An O atom (bonded to 1 In and 2 Ga; 3.51 Å from the defect) at an O vacancy (charge 0; the missing O was bonded to 2 In and 1 Ga; nearest metals Ga at 1.7 Å, In at 1.9 Å, In at 2.0 Å, Ga at 3.7 Å and In at 3.7 Å) in amorphous InGaO_x (In/Ga = 1/1) was studied in r²SCAN (remark: such values missed their lab check; a learned potential made the glass; the structure isn't a minimum in HSE06), where its ¹⁷O quadrupole coupling constant (C_Q) equals 5.31 MHz and its ηQ equals 0.33. Within HSE06 on r2SCAN geometries, an O atom (bonded to 1 In and 2 Ga; 3.19 Å from the defect) at interstitial H (charge -1; as H on metal; nearest metals Zn at 1.7 Å, In at 2.2 Å, In at 2.2 Å, Ga at 2.9 Å and In at 3.3 Å) in low-density a-InGaZnO4 model with ρ = 4.75 g·cm⁻³ (remark: such values missed their lab check; a learned potential made the glass; usually not the lowest form at this charge; includes a lasting rearrangement of the glass) is found to have a ¹⁷O quadrupole coupling constant (C_Q) of 3.83 MHz. An O atom (bonded to 1 Ga and 3 Zn; 3.34 Å from the defect) at interstitial H (charge -1; as a hydroxyl; nearest metals Zn at 2.3 Å, Zn at 2.4 Å, Ga at 2.6 Å, Ga at 2.6 Å and Ga at 2.9 Å) in amorphous GaZnO_x (Ga/Zn = 1/2) was studied in r²SCAN (remark: such values missed their lab check; a learned potential made the glass; metals trap two of the electrons, and in HSE06 such forms are almost never as stable as charge +1), where its ¹⁷O quadrupole coupling constant (C_Q) equals 1.76 MHz and its ηQ equals 0.41. Within r²SCAN, an O atom (bonded to 5 In at 2.18 to 2.44 Å) in amorphous 2:2:1 indium-gallium-zinc oxide (quenched, defect-free, sample ID 2) (remark: such values missed their lab check; a learned potential made the glass) is found to have a ¹⁷O quadrupole coupling constant (C_Q) of 2.24 MHz and a ηQ of 0.47. An O atom (bonded to 1 In and 3 Zn; 2.29 Å from the defect) at interstitial H (charge +1; as a hydroxyl; nearest metals Zn at 2.3 Å, Zn at 2.4 Å, Zn at 2.5 Å, Zn at 2.6 Å and In at 2.7 Å) in amorphous In-Ga-Zn oxide (In:Ga:Zn = 1:1:4) was studied in LAK on r2SCAN geometries (remark: such values missed their lab check; a learned potential made the glass; the sign means little, as η is near 1), where its ¹⁷O quadrupole coupling constant (C_Q) equals 2.36 MHz. Within r²SCAN, an O atom (bonded to 3 In and 1 Zn at 1.92 to 2.40 Å) in amorphous 3:1:2 indium-gallium-zinc oxide (quenched, defect-free, sample ID 1) (remark: such values missed their lab check; a learned potential made the glass) is found to have a ¹⁷O quadrupole coupling constant (C_Q) of -2.54 MHz and a ηQ of 0.24. Within HSE06 on r2SCAN geometries, an O atom (bonded to 2 In, 1 Ga and 1 Zn; 3.92 Å from the defect) at an O vacancy holding one H (charge +1; as H on metal; the missing O was bonded to 1 In and 2 Ga; nearest metals Ga at 1.9 Å, Ga at 1.9 Å, In at 2.7 Å, Zn at 3.4 Å and In at 3.5 Å) in amorphous 1:3:2 indium-gallium-zinc oxide (remark: such values missed their lab check; a learned potential made the glass) is found to have a ¹⁷O quadrupole coupling constant (C_Q) of -2.57 MHz. An O atom (bonded to 3 Ga; 3.23 Å from the defect) at an O vacancy holding one H (charge +1; as H on metal; the missing O was bonded to 2 Ga and 1 Zn; nearest metals Ga at 1.8 Å, Zn at 2.2 Å, Ga at 2.8 Å, Ga at 3.1 Å and Ga at 3.3 Å) in amorphous GaZnO_x (Ga/Zn = 2/1) was studied in LAK on r2SCAN geometries (remark: such values missed their lab check; a learned potential made the glass), where its ¹⁷O quadrupole coupling constant (C_Q) equals 5.39 MHz. An O atom (bonded to 1 Ga and 3 Zn at 1.86 to 2.14 Å) in amorphous Ga-Zn oxide (Ga:Zn = 1:5) (defect-free, quenched sample 2) was studied in LAK on r2SCAN geometries (remark: such values missed their lab check; a learned potential made the glass; the sign means little, as η is near 1), where its ¹⁷O quadrupole coupling constant (C_Q) equals -2.72 MHz. Within LAK on r2SCAN geometries, an O atom (bonded to 3 In and 1 Zn; 3.14 Å from the defect) at interstitial H (charge -1; as H on metal; nearest metals In at 1.8 Å, In at 2.3 Å, In at 2.4 Å, Zn at 2.7 Å and In at 3.4 Å) in amorphous In-Ga-Zn oxide (In:Ga:Zn = 5:1:3) (remark: such values missed their lab check; a learned potential made the glass; usually not the lowest form at this charge; includes a lasting rearrangement of the glass) is found to have a ¹⁷O quadrupole coupling constant (C_Q) of 1.30 MHz. An O atom (bonded to 1 In, 1 Ga and 2 Zn at 1.86 to 2.19 Å) in amorphous 1:3:6 indium-gallium-zinc oxide (quenched, defect-free, sample ID 4) was studied in HSE06 on r2SCAN geometries (remark: such values missed their lab check; a learned potential made the glass), where its ¹⁷O quadrupole coupling constant (C_Q) equals 3.73 MHz. An O atom (bonded to 1 In, 1 Ga and 1 Zn; 2.73 Å from the defect) at an O vacancy holding two H (charge +2; as one H on metal and a hydroxyl; the missing O was bonded to 1 In, 1 Ga and 1 Zn; nearest metals Ga at 1.8 Å, Zn at 2.1 Å, In at 2.1 Å, Ga at 3.0 Å and Zn at 3.6 Å) in amorphous 2:1:1 indium-gallium-zinc oxide was studied in HSE06 on r2SCAN geometries (remark: such values missed their lab check; a learned potential made the glass; includes a lasting rearrangement of the glass), where its ¹⁷O quadrupole coupling constant (C_Q) equals 3.87 MHz.